PBEsol predicts that the Pt_{Pd} defect (site 2 of 5) in HfPd12In3 (P4/mmm) (substituted fraction x = 1/24) has a density of states within about 0.4 eV of the Fermi level of 0.649 states/eV per atom.

optPBE-vdW gives LaPdTl (P31m) a density of states within about 0.4 eV of the Fermi level of 0.660 states/eV per atom.

HSE06+D3(BJ) predicts that SnPt3S5Te3 (P1) has a density of states within about 0.4 eV of the Fermi level of 0.100 states/eV per atom.

rev-vdW-DF2 gives the Rh_{Ru}^× defect in Ba2RuRhGe2 (P-4m2) (24-atom host supercell) a density of states within about 0.4 eV of the Fermi level of 0.573 states/eV per atom.

HSEsol gives the Ge_{Ga} defect in Hf5GaSb3 (P63/mcm) (substituted fraction x = 1/4) a density of states within about 0.4 eV of the Fermi level of 0.326 states/eV per atom.

PBEsol gives the Ru_{Fe} defect in ScFeIn5 (Pmmm) (substituted fraction x = 1/4) a density of states within about 0.4 eV of the Fermi level of 0.502 states/eV per atom, a spin polarisation near the Fermi level of -7.59 %, a net spin moment of the cell of 0.942 μB and a largest spin moment on one atom of 1.779 μB.

r2SCAN-L predicts that the V_{W}^× defect (next to 1 Mo, 3 Nb and 4 W) in Nb2W3Mo2 (R-3m) (28-atom host supercell) has a density of states within about 0.4 eV of the Fermi level of 0.620 states/eV per atom.

HSE06 predicts that Pt6AgSn (P4/mmm) has a density of states within about 0.4 eV of the Fermi level of 0.689 states/eV per atom.